YH₂Cl [Cmcm] was studied in derived from G0W0 with the Bethe-Salpeter equation (from r2SCAN), where its calculated absolute difference between the optical band gap and 4.4 eV equals 0.45 eV.
Within derived from G0W0 with the Bethe-Salpeter equation (from r2SCAN), MgPH₂Br [Pmm2] is found to have a calculated absolute difference between the optical band gap and 4.4 eV of 0.19 eV.
ScHCl₂ [P6₃/mmc] was studied in derived from G0W0 with the Bethe-Salpeter equation (from r2SCAN), where its calculated absolute difference between the optical band gap and 4.4 eV equals 0.04 eV.